| Compound | Case | Functional | Remark | Stable defect charge at EF − EV = 0, with EV that of a-Hf0.5Zr0.5O2 [e] | q at EF = E_CBM of amorphous Hf0.5Zr0.5O2 [e] |
|---|---|---|---|---|---|
| H_i near the a-Hf0.5Zr0.5O2/a-SiO2 interface | within amorphous SiO2, 1.3 Å off interface 1, attached to 1 O in charge state q = +1, to 1 Si in charge state q = -1 | HSE06 hybrid DFT | one site in one model; shallow levels aren't counted; its depth differs with its charge | 1 | -1 |